FeW (space group Pm-3m) was studied in SCAN (remark: doubtful: it includes the strain energy of another functional's geometry), where its energy of mixing from W and Fe in the Im-3m structure equals 202.4 meV/atom.